Within DFT (PBEsol), Sr2Ni2SnSi3 in Cm is found to have a formation energy of -0.5 eV/atom.

orthorhombic ordered Ga$_{0.25}$Al$_{0.75}$As$_{0.75}$Sb$_{0.25}$ in No. 38 was studied in hybrid DFT (HSE06), where its formation energy equals -0.5 eV/atom.

Within SCAN+rVV10, hexagonal ordered InTe$_{0.5}$Se$_{0.5}$ in No. 187 is found to have a formation energy of -0.5 eV/atom.

orthorhombic ordered Mo$_{0.5}$W$_{0.5}$Cl$_{3}$Br in No. 44 was studied in rVV10, where its formation energy equals -1.0 eV/atom.